Calculated properties

Task: estimate the rev-vdW-DF2 result for the elementary step SiFI2* + * → SiFI* + I* on CoSi2(111) with Si termination.
Answer: Si–I distance in the transition state, breaking bond 2.71 Å, abs(ν_imag) at the TS, rigid slab 20 cm^-1, Bader charge on the adsorbate in the transition state (net) -0.08 e and ZPE correction to Ea,fwd -0.01 eV

Q: What does r2SCAN give for the coherent twin boundary with (111) as the twin plane in cubic Ge [Fd-3m] (p = 2×10²⁰ cm⁻³) (remark: not checked against measurements)?
A: The planar fault energy is 34.9 mJ/m².

Q: What does DD-PBE0 on HSE06 geometries give for F_N–V_Ga in hexagonal GaN (charge 0, spin 1/2, about C1 symmetry, nucleus: Ga with 4 N at 1.92 to 1.96 Å, 1.92 Å from the atom with the most spin)?
A: The ⁶⁹Ga quadrupolar coupling constant CQ is 14.0 MHz and the N↑ − N↓ in the atom's Voronoi cell is -0.005 electrons.

Q: What does ωB97M-V//ωB97X-D3(BJ) give for the gas-phase dissociative electron attachment e⁻ + GaMe2(StBu) → GaMe2⁻ + StBu (remark: not checked against measurements)?
A: The 0 K thermochemical threshold energy is 2.63 eV.

Task: estimate the r2SCAN result for a-C:H (36% H) containing one added Cu atom (charge state +1, ground-state site in each structural model, averaged over models) (remark: the glass is a bond-switching model).
Answer: QB(Cu) 0.61 e and total spin moment M_tot 0 μ_B

Task: estimate the PBEsol result for a (001)-oriented TiO2/SiO2 superlattice in the rutile structure (alternating 5 and 1 cation layers, stress-free, space group C2/m) (remark: not checked against measurements).
Answer: lowest zone-centre optical mode frequency (36-atom cell, LO–TO splitting neglected) 73 cm^-1 and Gamma-point frequency of the top optical branch (36-atom cell, nonanalytic term omitted) 812 cm^-1

Q: What does vdW-DF2 give for AlEt3 adsorbed on Ru(0001), with a full layer of H in fcc hollows (not dissociated, surface concentration 0.99E14 cm-2) (remark: not checked against measurements; counts from the monomer, though the vapour can be largely dimers)?
A: The adsorption energy, defined as E(adsorbate/surface) − E(surface) − E(free adsorbate) is -0.69 eV.

Task: estimate the transition-state theory on ωB97M-V//PBE0-D3(BJ) result for the gas-phase reaction TaF4(OiPr) → TaF4(OH) + propene (remark: not checked against measurements).
Answer: decadic logarithm of k∞ in s⁻¹ at a temperature of 200 °C -7.0, decadic logarithm of k∞ in s⁻¹ at a temperature of 300 °C -3.5 and decadic logarithm of k∞ in s⁻¹ at a temperature of 400 °C -1.0

Task: estimate the PBEsol on HSE06 geometries result for V_N in h-BN [P63/mmc] (at the measured lattice, charge 0, spin 1/2, about Cs symmetry, nucleus: B with 2 N at 1.46 to 1.48 Å, 2.42 Å from the atom with the most spin, mean of 2 alike).
Answer: isotropic component of the boron-11 hyperfine interaction 42.9 MHz, A_dip(¹¹B) (A∥ = A_iso + 2A_dip) 11.2 MHz, nuclear quadrupole coupling constant of ¹¹B 2.37 MHz and N↑ − N↓ in the atom's Voronoi cell 0.188 electrons

Task: estimate the a collision-limit estimate on r2SCAN-D4//PBE0-D3(BJ) result for the gas-phase reaction PtI → Pt + I (remark: not checked against measurements; spin-orbit coupling is treated only roughly; a ground state's spin is unsure; the program warned about an electronic state).
Answer: log10 of the upper limit to the high-pressure-limit rate constant (s⁻¹) at 200 °C -13.0, log10 of the upper limit to the high-pressure-limit rate constant (s⁻¹) at 300 °C -8.2 and log10 of the upper limit to the high-pressure-limit rate constant (s⁻¹) at 400 °C -4.8

Q: What does optB88-vdW//rev-vdW-DF2 give for CH3C(CH2)CH3* → CH3C(CH2)CH2* + H* on the N-terminated ε-TaN(10-11) surface (remark: the same calculation in rev-vdW-DF2 missed its lab check)?
A: The Ea from the adsorbed reactant is 0.60 eV and the transition-state level on the energy profile, with the gas-phase reactant as zero is -1.30 eV.

Q: What does LAK on r2SCAN geometries give for an In atom (bonded to 6 O and 1 H; to 6 O without the defect; 2.08 Å from the defect) at an O vacancy holding one H (charge -1; as H on metal; the missing O was bonded to 2 In, 1 Ga and 1 Zn; nearest metals In at 1.6 Å, In at 2.0 Å, Zn at 2.2 Å, Ga at 3.3 Å and Ga at 3.4 Å) in amorphous InGaZnO4 (remark: such values missed their lab check, which had only other elements; a learned potential made the glass; metals trap two of the electrons, and in HSE06 such forms are almost never as stable as charge +1)?
A: The C_Q(¹¹⁵In) is -144 MHz.

Q: What does r2SCAN ΔSCF on r2SCAN+rVV10 geometries give for a C atom (bonded to 2 H, C and S) of intact adsorbed BuSH on amorphous HfO2 surface with OH at an areal density of 6.7 nm⁻² (areal coverage of 0.84 per square nanometer) (remark: its lab check passed, but had no case like this; one small patch, and a learned potential made the glass)?
A: The C 1s binding energy (referenced to the vacuum level of the adsorbate-free surface, calibrated to one measured line) is 290.21 eV.

Q: What does r2SCAN give for an O atom (bonded to 2 In and 2 Zn; 3.62 Å from the defect) at interstitial H (charge -1; as a hydroxyl; nearest metals Zn at 2.4 Å, In at 2.5 Å, Zn at 2.6 Å, In at 2.6 Å and Zn at 2.8 Å) in amorphous In-Zn mixed oxide with a molar In-to-Zn ratio of 1:3 (remark: not checked against measurements; a learned potential made the glass; metals trap two of the electrons, and in HSE06 such forms are almost never as stable as charge +1; includes a lasting rearrangement of the glass; without the cell's charged background, about 0.2 eV higher per unit of positive charge; with the core hole its sign may differ)?
A: The initial-state O 1s core-level shift (CLS) from the mean O binding energy in the defect-free film is 0.12 eV and the O 1s BE shift (initial state only, same atom, defective minus pristine) is 0.00 eV.

Task: estimate the PBEsol (partly with r2SCAN force constants) + T-matrix and Boltzmann transport result for W on Si's site in 4H-SiC [P63mc] (4H polytype, quasi-cubic (k) Si site, neutral, 2 unpaired electrons, averaged over directions) (remark: the same calculation in r2SCAN missed its lab check; leaves out scattering by the defect's spin or reorientation; from a small supercell, whose images affect the defect strongly).
Answer: defect density required to reduce the lattice thermal conductivity by 10% at 300 K 9.5e+17 cm⁻³ and defect density required to reduce the lattice thermal conductivity by 50% at 300 K 2.8e+19 cm⁻³

Q: What does r2SCAN give for a Zn atom (bonded to 4 O; 2.91 Å from the defect) at interstitial H (charge +1; as a hydroxyl; nearest metals Zn at 2.4 Å, In at 2.5 Å, In at 2.8 Å, Ga at 2.9 Å and Zn at 2.9 Å) in a-InGaZnO (In:Ga:Zn = 1:3:2) (remark: not checked against measurements; a learned potential made the glass; without the cell's charged background, about 0.2 eV higher per unit of positive charge; with the core hole its sign may differ)?
A: The initial-state Zn 1s core-level shift (CLS) from the mean Zn binding energy in the defect-free film is 0.04 eV and the Zn 1s BE shift (initial state only, same atom, defective minus pristine) is 0.04 eV.

Task: estimate the scalar-relativistic r2SCAN result for the F + S system (two neutral atoms in free space) (lowest state identified, spin-unrestricted SCF).
Answer: number of spin-up minus spin-down electrons with the atoms 1.4 Å apart 1

Task: estimate the transition-state theory on r2SCAN+rVV10 result for the reaction [C6H6N]* + HfCl4 → Cl* + [C6H6N]HfCl3 at a full inhibitor layer of aniline (bound by aniline + OH* → C6H6N* + H2O; 4.2 per nm²) on Cu2O(100) slab with 5.6 bridge-bonded OH per nm² (native Cu oxide model) (surface cell area 1.43 nm², p = 10 Pa) (remark: not checked against measurements; from a constrained structure, not a true saddle; with estimated vibrations).
Answer: kB T² d ln k/dT for the reaction from the adsorbed state at 250 °C 1.35 eV, log10 of the first-order pre-exponential factor for reaction of the adsorbed species in s⁻¹ at 250 °C 12.5, log10(k/s⁻¹) from the adsorbed state at 250 °C -0.5 and log10 of the reaction probability per impingement at T = 250 °C -13.2

Q: What does HSE06 on r2SCAN geometries give for zinc-blende SiC (3C, F-43m) with 3.7% Bi substitution on the C sublattice (1.8×10²¹ dopants/cm³) (neutral dopants in a periodic supercell, undoped r2SCAN lattice parameters, without SOC) (remark: not checked against measurements)?
A: The doping-induced conduction band edge shift (aligned at the host cores) is -0.288 eV, the CBM spectral weight is 91 % and the bismuth character of the conduction band edge is 4.9 %.

Q: What does transition-state theory on optB88-vdW//r2SCAN+rVV10 give for the reaction aniline → C6H6N* + H* (by C-H scission) on clean Cu(100) (surface cell area 1.01 nm², p = 10 Pa) (remark: r2SCAN+rVV10 missed its lab check on sticking probabilities; assumes that the H is carried off; with estimated vibrations)?
A: The log10 of net reaction events per site per second at 150 °C, disregarding competing reactions is -4.6, the log10 of net reaction events per site per second at 250 °C, disregarding competing reactions is -3.8, the log10 of net reaction events per site per second at 350 °C, disregarding competing reactions is -3.3 and the log10 of net reaction events per site per second at 450 °C, disregarding competing reactions is -2.9.

Q: What does PBEsol ΔSCF on r2SCAN+rVV10 geometries give for a C atom (bonded to 3 H and C) of intact adsorbed Pt(MeCp)Me3 on clean (0001) face of Al2O3 in the alpha phase (areal coverage of 0.73 per square nanometer) (remark: its lab check passed, but had no case like this)?
A: The C 1s binding energy (referenced to the vacuum level of the adsorbate-free surface, calibrated to one measured line) is 290.09 eV.

Task: estimate the rev-vdW-DF2 result for CH3CH2CH2CH2 adsorbed at the Ru/Si-terminated (110) face of CsCl-type RuSi (remark: this method missed its lab check).
Answer: energy of formation from CH4(g) and H2(g) 2.24 eV

Task: estimate the r2SCAN+rVV10 result for wurtzite AlN with 8.33% In on the cation sublattice ((0001) film, εxx = εyy = -1%, single SQS cell (Al44In4N48), lowest unconstrained switching pathway found, 48 f.u. switched).
Answer: average volume per cation in the transition-state structure 21.58 Å3, lattice parameter ratio c/a of the transition-state structure 1.662 and calculated Eg (at the transition state) 3.6 eV

Q: What does LDA give for rs-CaO (stress-free, space group Fm-3m, pseudocubic axes a ≤ b ≤ c) (remark: the same calculation in PBEsol on the r2SCAN+rVV10 structure missed its lab check)?
A: The a-axis high-frequency permittivity ε∞ is 3.89, the high-frequency relative permittivity ε∞ in the b direction is 3.89 and the ε∞ (E ∥ c) is 3.89.